Calculated properties

compound, system, method, remark, smallest of the three pseudocubic lattice parameters [Å], middle pseudocubic lattice parameter [Å], largest pseudocubic lattice parameter [Å]
tetragonal (P42/nmc) ZrO2 with Si on 6.25% of the cation sites and Ce on 6.25% of the cation sites, "stress-free, one quasi-random Zr28Si2Ce2O64 cell", HSE06, "not checked against measurements; the tetragonal cell is distorted, and is tetragonal only on average", 5.081, 5.083, 5.262
Tb-substituted m-phase Hf0.5Zr0.5O2 (P21/c) with a Tb cation fraction of 12.5% and a compensating O-vacancy fraction of 3.12%, "stress-free, Hf14Zr14Tb4O62 SQS supercell, one configuration", r²SCAN+rVV10, not checked against measurements, 5.162, 5.227, 5.313
"antipolar orthorhombic (Pbca) HfO2 doped with 3.12 cat.% Ba, charge-compensated by oxygen vacancies on 1.56% of the O sites", "epitaxially strained to the (111) plane of the polar phase at +3% biaxial strain, in its own lowest-energy orientation, single Hf31BaO63 SQS", PBEsol, not checked against measurements, 5.086, 5.131, 5.306
Ga-doped tetragonal (P42/nmc) ZrO2 with Ga on 6.25% of cation sites and compensating vacancies on 1.56% of O sites, "epitaxially strained to the (111) plane of the polar phase at +1% biaxial strain, in its own lowest-energy orientation, single Zr30Ga2O63 SQS", r²SCAN+rVV10, not checked against measurements, 5.085, 5.090, 5.222